formula	space group	case	theory	remark	result
zinc blende Ga0.75Sc0.25N with La on 2.08% of the cation sites	-	stress-free, one quasi-random Ga35Sc12LaN48 cell	HSE06 on r2SCAN+rVV10 geometries	not checked against measurements	highest filled level relative to the wurtzite phase's (aligned at the anions) 0.10 eV; lowest empty level relative to the wurtzite phase's (aligned at the anions) -0.22 eV
moly disilicide	#139	Auᵢ migration	PBEsol on r2SCAN geometries	not checked against measurements; may not be converged with the cell's size	solution energy at the highest saddle (against bulk Au) 7.20 eV
AlAs	F-43m	C on Al's site at the intrinsic stacking fault on (111), charge +1	HSE06 on r2SCAN geometries	not checked against measurements	segregation energy (on the site nearest the fault plane, negative if bound, from the side of the polar fault on which the guest's energy is lower) 0.029 eV; segregation energy (on the lowest site near the fault, negative if bound, from the side of the polar fault on which the guest's energy is lower) -0.022 eV
In3AlAs4	P-43m	C on Al's site, an ordered alloy	r2SCAN+rVV10 with HSE06 band edges	this method missed its lab check	highest stable charge 1 e; lowest stable charge 0.00 e
α-Al₂O₃(0001), hydroxylated, 15.3 bridging OH groups/nm²	-	reaction O-H* + (O)2AlMe* → (O)3Al* + CH4 (later ligand exchange; following O-H* + AlMe3 → O-AlMe2* + CH4 and then O-H* + O-AlMe2* → (O)2AlMe* + CH4; the grafted Al is bonded to one Al, two O and one OH of the surface), surface supercell of 1.37 nm²	r2SCAN+rVV10	-	zero-point correction to the activation barrier -0.10 eV; zero-point correction to the reaction energy (to the separated products) -0.05 eV
pre-reactive complex in the gas-phase reaction of AlF₃ with CH₃CH(CH₃)OH forming Al(CH₃CH(CH₃)O)F₂ and HF	-	multiplicity = 1	ωB97X-D3(BJ)	-	entropy at 298 K and 1 bar relative to the separated reactants -162.6 J/(mol K); total Hirshfeld charge on the first reactant's atoms -0.37 e
Lu-doped, O-deficient anatase TiO₂ (2 Lu_Ti + 1 V_O in 8 f.u.)	-	most stable configuration found, fully relaxed cell, P1 symmetry, ideal anatase axes with a ≤ b	DFT (PBEsol)	not checked against measurements; the anatase cell is probably only metastable; the anatase cell is partly reconstructed	lattice constant a 3.574 Å; lattice constant b 3.760 Å; lattice constant c 10.471 Å; volume per formula unit 35.04 Å³; largest deviation of a cell angle from 90° 3.9 degrees
wurtzite ZnO doped with 8.33% Ca on the cation sites	-	(0001)-oriented film at -3% biaxial strain, single Zn₄₄Ca₄O₄₈ special quasirandom structure	DFT-LDA	not checked against measurements	lattice constant a 3.134 Å; lattice constant c 5.340 Å
wurtzite aluminium nitride	-	point defect Ge_N, charge +1, spin 1, about Cs symmetry, nucleus: N with 4 Al at 1.86 to 1.90 Å, 3.05 Å from the atom with the most spin, mean of 2 alike	r2SCAN on HSE06 geometries	in a test radical the isotropic part was over 25% off the all-electron value	isotropic ¹⁴N hyperfine coupling a 9.51 MHz; axial ¹⁴N hyperfine coupling b (A∥ = a + 2b) 2.37 MHz
undercoordinated Si atom with three O neighbours near the interface of 4H-SiC/SiO₂ on the polar faces of the 4H-SiC	-	4.6 Å into the amorphous SiO2 from interface 1, the Si face, (0001), of 4H-SiC against SiO2, total charge 0, reaction: Si• + H2 → Si-H + H	LC-ωPBE	one path at one site in one model; the same calculation in HSE06 missed its lab check	forward barrier 0.52 eV; reverse barrier 0.28 eV; reaction energy (final less initial state) 0.25 eV
the gas-phase reaction Ru(CO)4(N2) → Ru(CO)4 + N2	-	-	a collision-limit estimate on ωB97M(2)//PBE0-D3(BJ)	not checked against measurements; at the collision or kT/h limit	log10 of an upper bound on the high-pressure rate constant in s⁻¹ (200 °C) 13.0
electron-induced loss of a singly charged chlorine cation from gas-phase C₂HCl₃ leaving neutral CCl₂CH and 2 free electrons	-	parent molecule: trichloroethylene	PBE0-D3(BJ)//ωB97X-D3(BJ)	-	thermochemical threshold energy at 0 K 17.01 eV
amorphous Ga2O3	-	O atom (neighbours Ga at 1.88 Å (which has 4 O), Ga at 1.91 Å (5 O), Ga at 2.01 Å (5 O); 2.56 Å from the defect) at an O vacancy (charge +1; the missing O was bonded to 3 Ga; nearest metals Ga at 1.7 Å, Ga at 2.0 Å, Ga at 2.8 Å, Ga at 3.1 Å and Ga at 3.4 Å)	r2SCAN meta-GGA	a learned potential made the glass; it may ionize in a larger cell; this form is never the stable one in HSE06	net s spin on the atom (in its PAW sphere) 0.021 electrons; net p spin on the atom (in its PAW sphere) 0.051 electrons
monoclinic zirconium oxide	-	Hᵢ-N_O complex, charge -1, spin 1/2, on the O site with 3 Zr at a mean 2.09 Å, about C1 symmetry, nucleus: Zr with 7 O at 2.09 to 2.27 Å, 3.3 Å from the atom with the most spin	r2SCAN on HSE06 geometries	hardly checked against measurements for such a metal; this charge is never the stable one; the orbital term is left out, and may be large; the isotropic part lacks core polarization; in a test radical the isotropic part was over 25% off the all-electron value	axial ⁹¹Zr hyperfine coupling b (A∥ = a + 2b) -5.69 MHz
Hf(OiPr)4 adsorbed on bare W(110)	-	molecularly adsorbed at 0.67 per nm²	r2SCAN+rVV10	-	deformation energy of the surface 0.57 eV; deformation energy of the adsorbate 3.40 eV; interaction energy of the deformed adsorbate and surface -7.93 eV; nonlocal dispersion term of the adsorption energy -1.58 eV
NCO⁻ formation via In atom loss upon electron attachment to gas-phase In(NCO)	-	-	r2SCAN-D4//ωB97X-D3(BJ)	not checked against measurements	thermochemical threshold energy at 0 K 0.75 eV